Computed values

HSE06 predicts that MgN5NaTa2Zn (space group Cc, #9) has a calculated band gap of 3.70 eV.